Simulation summary

compound; space group; functional; bulk modulus [GPa]
Sc-Pd compound ScPd2; Pnma, no. 62; r²SCAN; 142